DFT results

## SrLa₂S₂F₄ in I4/mmm
GGA-PBEsol results
Debye temperature from elastic wave velocities: 379.2 K

## NiPd₃Ti₄ in Cm
MACE-MPA-0 (machine-learned potential) results
remark: doubtful
Debye temperature from elastic wave velocities: 275.6 K

## BaMgAg in Pnma
GGA-PBEsol results
Debye temperature from elastic wave velocities: 151.6 K

## Y₃Co₂Sn₃ in C2/m
GGA-PBEsol results
Debye temperature from elastic wave velocities: 271.5 K